At the DFT (r2SCAN) level, an O atom (bonded to 4 In; 3.03 Å from the defect) at an O vacancy holding one H (charge +1; as H on metal; the missing O was bonded to 3 In; nearest metals In at 2.1 Å, In at 2.3 Å, In at 2.5 Å, In at 3.1 Å and In at 3.2 Å) in amorphous InZnO_x (In/Zn = 5/1) (remark: not checked against measurements; a learned potential made the glass; without the cell's charged background, about 0.2 eV higher per unit of positive charge; with the core hole its sign may differ) shows a ΔEB(O 1s, initial state) with respect to the pristine-film O average of 0.15 eV and an initial-state oxygen 1s core-electron binding energy minus that of the same atom without the defect of 0.06 eV.
At the rev-vdW-DF2 level, the band of the antisymmetric N-H stretch of NH2 bonded to Si (2 modes per cell) at the reacting site after the step N-H* + Hf(NEtMe)4 → N-Hf(NEtMe)3* + HNEtMe on β-phase Si₃N₄ (0001) surface with areal densities of 6.0 NH₂/nm² and 6.0 NH/nm² (1.5 nm² supercell) (remark: the product may have lower forms) shows a mean bond distance of the stretching bonds of 1.022 angstrom.
At the RPBE//r2SCAN+rVV10 level, the etch step (*Ge)3GeH + HCl(g) → (*Ge)3GeCl + H2(g) (HCl replacing H) on Ge(111) with a single hydrogen atom chemisorbed on each first-layer germanium atom (1.25 nm² supercell) (remark: r2SCAN+rVV10 missed its lab check on barriers) shows an activation barrier relative to the adsorbed reactants of 1.33 eV, an ETS (relative to separated reactants) of 1.36 eV, an energy barrier for the back reaction from the adsorbed product complex of 1.92 eV and an overall activation energy (maximum energy rise from any state to any later state, desorption included) of 1.36 eV.
At the r2SCAN+rVV10 level, a surface O atom (bonded to H and Si, and to Ru of the adsorbate; 0.1 Å above the adsorbate-free surface's top heavy atom) beside the adsorbed product of the step O-Ru(C5H5)* + N2H4 → O-Ru(NHNH2)* + CpH (earlier: RuCp2 binds at O-H and loses Cp as CpH) on α-cristobalite SiO2(101) with 4.9 single silanols per nm² (coverage 0.61 per nm²) (remark: the product may have lower forms) shows a length of the O–H bond of 0.96 angstrom, a length of the O–Si bond of 1.67 angstrom and an interatomic distance of the O-Ru bond (substrate to adsorbate) of 2.21 angstrom.
According to r2SCAN+rVV10, polar orthorhombic (Pca2_1) HfO₂, Si on 3.12% of cation sites, uncompensated O vacancies on 1.56% of O sites (zero external stress, random alloy modelled by one Hf₃₁SiO₆₃ SQS) has a theoretical density of 10.391 g cm⁻³ and an effective phonon frequency of the polar modes of 310 cm⁻¹.
At the DFT (r2SCAN) level, an O atom (bonded to 2 Ga; to 1 In and 2 Ga without the defect; 2.70 Å from the defect) at an O vacancy (charge 0; the missing O was bonded to 1 In and 2 Ga; nearest metals In at 1.6 Å, Ga at 1.7 Å, Ga at 2.1 Å, Ga at 3.5 Å and Ga at 3.7 Å) in amorphous In-Ga-Zn oxide (In:Ga:Zn = 1:2:1) (remark: not checked against measurements; a learned potential made the glass; with the core hole its sign may differ) shows a ΔEB(O 1s, initial state) with respect to the pristine-film O average of -0.56 eV and an initial-state oxygen 1s core-electron binding energy minus that of the same atom without the defect of -0.56 eV.
According to transition-state theory on PBE0-D3(BJ), the gas-phase reaction TeH(SMe) → Te + MeSH (remark: not checked against measurements; the saddle lies below the separated products; spin-orbit coupling is treated only roughly; the products need a change of spin) has a log10 of the high-pressure-limit rate constant in s⁻¹ at 200 °C of -0.3, a log10 of the high-pressure-limit rate constant in s⁻¹ at 300 °C of 2.1 and a log10 of the high-pressure-limit rate constant in s⁻¹ at 400 °C of 3.7.
At the DD-PBE0 on HSE06 geometries level, Zn on In's site in InGaZnO4 in P2/m (Ga and Zn ordered in rows, charge +1, spin 1, on the In site with 6 O at a mean 2.19 Å, about Cs symmetry, nucleus: Zn with 6 O at 2.05 to 2.24 Å, part of the defect, 2.09 Å from the atom with the most spin) shows a CQ(⁶⁷Zn) of 12.9 MHz and a spin-up minus spin-down electron count in the atom's Voronoi cell of 0.029 electrons.
According to optB88-vdW//rev-vdW-DF2, the reaction Ru(EtCp)(dmpd)* + H* → Ru(EtCp)* + Hdmpd* on Ru(10-11) (Hdmpd: 2,4-dimethyl-1,3-pentadiene, dmpd: 2,4-dimethylpentadienyl) (remark: this method puts whole depositions too far uphill) has a reaction energy for separately adsorbed reactants and products of -2.92 eV.
According to scalar-relativistic r2SCAN, an isolated Ar⁰–Ti⁰ atom pair (putative electronic ground state) has a highest occupied molecular orbital (HOMO) energy at r = 3 Å of -2.70 eV.
At the hybrid DFT (HSE06) level, oxygen vacancy near the a-HfO₂/a-In₃GaZn₂O₈ interface (0.5 Å from interface 1 in a-In₃GaZn₂O₈, coordinated by 1 Ga, 1 Hf and 1 Zn, EF at the a-In₃GaZn₂O₈ VBM, chemical potential referenced to O₂ molecules) (remark: one site in one model; not checked against measurements) shows a defect formation energy E_f for q = +1 of 2.52 eV and a defect formation energy E_f for q = 0 of 3.67 eV.
At the r2SCAN with semicore states level, an In atom (bonded to 5 O at 2.08 to 2.17 Å) in amorphous In-Ga-Zn oxide (In:Ga:Zn = 2:1:1) (defect-free, quenched sample 1) (remark: such values missed their lab check, which had only other elements; a learned potential made the glass) shows a C_Q (e²qQ/h) of ¹¹⁵In of 135 MHz.
At the DFT (LDA) level, Ce-doped t-Hf₀.₂₅Zr₀.₇₅O₂ (P42/nmc, 3.12% Ce on cation sites) (zero external stress, random alloy modelled by one Zr₂₄Hf₇CeO₆₄ SQS) shows a min(apc, bpc, cpc) of 5.036 angstrom, a middle pseudocubic lattice parameter of 5.037 angstrom and a long-axis lattice parameter of the pseudocubic cell of 5.116 angstrom.
According to r2SCAN+rVV10, the reaction Cl* + H* → HCl(g) (recombinative desorption) at two top atoms that surface each other across a trough (Si-Cl and Ge-H) on otherwise hydrogen-covered silicon (110) surface (surface cell area 1.25 nm²) (remark: not checked against measurements) has an E_rxn to fully separated products of 2.84 eV, an energy of reaction to the adsorbed products (desorption not included) of 2.62 eV and an energy cost of desorbing the gaseous product from the surface of 0.22 eV.
According to r2SCAN+rVV10//rev-vdW-DF2, IrCl(CO)₃* + AlCl₂* -> Ir(CO)₃* + AlCl₃* on Al/Ir-terminated IrAl (110) (remark: this method puts whole depositions too far uphill) has a reaction energy for separately adsorbed reactants and products of -0.54 eV.
According to DFT-PBEsol, Ge_P in zinc-blende boron phosphide (charge state -1) has an on-site IFC of Ge (isotropic) of 19.8 eV/Å².